r²SCAN gives a neutral Mo vacancy in B19 MoRh (Pmma) (at the Mo-rich extreme) an energy of formation of 2.62 eV. r²SCAN predicts that the (110) surface of Ag7PS6 (P2_13) (outermost layer AgS2, subsurface 2 Ag) has a surface energy per unit area of 0.33 J m-2. r2SCAN+rVV10 predicts that LaOSe2Sn (P4/nmm) has a relaxation strain of the exfoliated layer of -1.0 %, an interlayer distance in the bulk crystal of 14.62 Å and a shortest interlayer contact distance d_min of 3.38 Å. r2SCAN+rVV10 predicts that the (110) surface of S3SiSn (P2_1/c) (outermost layer S (out of 3 S), subsurface S, S (out of SnS), Si, Si, S, Sn (out of SnS), 2 S (out of 3 S) and Sn) has a surface energy per unit area of 0.29 J m-2. r²SCAN gives the (001) surface of Yb2Cr2C3 (C2/m) (ending in Yb over C) an electron work function of 2.24 eV. r²SCAN gives the (110) surface of half-Heusler AuSnY (outermost layer AuSnY, subsurface AuSnY) a direction-averaged surface stress (tensile positive) of 1.2 N/m. r²SCAN predicts that the (101) surface of CaGa2In2Ir (Pmma) (outermost layer a half-occupied layer of Ga, subsurface Ca) has a perpendicular relaxation of the outermost gallium atoms away from the slab's central plane of -0.17 Å. r²SCAN gives the (110) surface of LiBa3Ru2O9 (Cmcm) (ending in Li0.5Ba (out of Li2Ba2) over O, from the bulk band edges) an E_vac − E_VBM of 3.88 eV. r2SCAN with HSE06 band edges predicts that N on the O site in Al17N3O21 (P1) (crystallographic site 1a located at 0.15, 0.9, 0.17) (remark: further charges may be stable) has a number of unpaired electrons per defect of charge 0 of 1 and a number of unpaired electrons per defect of charge -1 of 0.00. r2SCAN with HSE06 band edges gives substitutional Al on the Si site in orthorhombic Ba2O4Si (in the growth limit that most favours this defect) (remark: further charges may be stable) a formation energy at the VBM for charge state 0 of 1.23 eV and a formation energy at the VBM for charge state -1 of 2.34 eV. r2SCAN with HSE06 band edges predicts that W on Nb's site in Sc11Nb3O24 (P1) (site 1a at 0.61 0.08 0.78) (remark: further charges may be stable) has a luminescence band width at 300 K for capture of a hole by the defect with charge 0 of 0.63 eV. r2SCAN with HSE06 band edges predicts that a H interstitial defect in AlO3Si (P-31m) has a trap level E_t − E_v (+/-) of 3.68 eV and a trap depth E_c − E_t (+/-) of 3.13 eV. r2SCAN+rVV10 with HSE06 band edges predicts that HfSe3Tl2 (P2_1/m) has an E_C − E_F at the n-type dopability limit of 0.06 eV. r2SCAN with HSE06 band edges predicts that Mg on Al's site in Al2Si2O7 (C2/c) (in the growth that favours it most) (remark: further charges may be stable) has a midgap formation energy of 0.04 eV. r²SCAN predicts that the (10-10) surface of CuNiSb2 (P-3m1) (outermost layer Sb, subsurface NiCu) has a surface energy per unit area of 0.72 J m-2. r2SCAN+rVV10 predicts that a random alloy of CdSn0.1Si0.9P2 (I-42d) has a V/N of 21.4 Å^3/atom. r2SCAN+rVV10 gives BiTi (P4/nmm) a D(E_F) with spin-orbit interaction of 0.72 per eV per atom. r²SCAN gives the (11-1) surface of AlGe6Pr2 (C2/m) (outermost layer 3 Ge, subsurface 2 Pr) an electron work function of 4.10 eV. HSE predicts that N on Se's site in Cu2B2SeS3 (C2) has a trap level E_t − E_v (0/-) of 0.09 eV and a trap depth E_c − E_t (0/-) of 2.48 eV. r2SCAN with HSE06 band edges predicts that Li vacancy in LiAlGe (F-43m) (in the growth that favours it most) has a formation energy at the VBM for charge state 0 of 0.14 eV and a formation energy at the VBM for charge state -1 of 0.16 eV. r²SCAN gives the (01-12) surface of Ca3CoIrO6 (R-3c) (outermost layer O, subsurface CaCo, from the bulk band edges) an EA of 3.94 eV. r2SCAN+rVV10 with HSE06 band edges predicts that substitutional Br on the Se site in AlCuP2Se6 (R3) (9b site (0.01, 0.35, 0.15)) has a luminescence band width at 300 K for capture of a hole by the defect with charge -1 of 0.27 eV. r2SCAN+rVV10 predicts that the (101) surface of Ba2SrAs4 (Fdd2) (ending in As over As and 2 Ba, from the bulk band edges) has an E_vac − E_VBM of 3.46 eV. HSE gives the complex formed by a H interstitial defect and substitutional Zr on the Y site in bixbyite O3Y2 a trap level E_t − E_v (2+/0) of 3.21 eV, a trap depth E_c − E_t (2+/0) of 2.45 eV, a trap level E_t − E_v (0/-) of 5.28 eV, a trap depth E_c − E_t (0/-) of 0.38 eV, a trap level E_t − E_v (-/2-) of 5.51 eV and a trap depth E_c − E_t (-/2-) of 0.15 eV.